Computed values

Task: estimate the DD-RSH-CAM result for substitutional C on the O site (C_O) in rutile GeO2 (space group P42/mnm).
Answer: dNN(C–Ge) at q = 0 1.96 Å, off-center displacement of C (charge state 0) 0.04 Å, dNN(C–Ge) at q = -1 1.89 Å and off-center displacement of C (charge state -1) 0.03 Å

Task: estimate the r²SCAN+rVV10 result for substitutional C on the Se site (C_Se) in GeAsSe (space group Pnna) (remark: this charge state isn't settled).
Answer: dNN(C–Ge) at q = -2 1.91 Å and off-center displacement of C (charge state -2) 0.95 Å